Simulation summary

With HSE06@PBE, we obtain for MgHgSeTe in R3m (-4.5% uniaxial strain along [1-100], other dimensions held) a calculated smallest direct gap of 0.921 eV.
Calculations on TiVO3 in R-3 (+1% biaxial strain in the (0001) plane) with PBE (remark: not the ground state; doubtful: the cell may not be fully relaxed) yield a mean distance to the nearest neighbour of 1.990 Å, a shortest distance from Ti to its first shell of neighbours of 1.978 Å and a longest distance from Ti to its first shell of neighbours of 2.098 Å.